{"compound": "InGaZnO4", "space_group": "P2/m", "system": "vacancy of O next to a vacancy of Zn, with its cations ordered, on the O site with 2 Ga + 2 Zn neighbours at a mean 1.99 Å, net spin 1 μB at charge +1 and 0 μB at charge 0", "method": "r²SCAN + one-dimensional multiphonon theory with HSE06 coupling", "remark": "one charge is never the lowest (negative U); from an extrapolated curve; near or past the s-wave limit, so it only shows fast capture; such values missed their lab check badly, and real capture can be far faster", "hole capture cross section by direct multiphonon emission at 300 K for the defect in charge state 0 [cm²]": 1.8e-16}